Calculated properties

crystal; symmetry; system; method; cell volume per atom [Å3/atom]
tetragonal Hf-Rh-Zn compound HfRh2Zn; P4/mmm; -; PET-MAD-S 1.6 (machine-learned potential); 15.0
Zr2AuAl3; R-3m; -; PET-OMat-S (machine-learned potential); 17.8
rhombohedral MgPb3S3Se; R3m; -; GGA-PBEsol; 24.3
orthorhombic Al3AsSb2; Imm2; at 1.5 GPa; r²SCAN; 26.5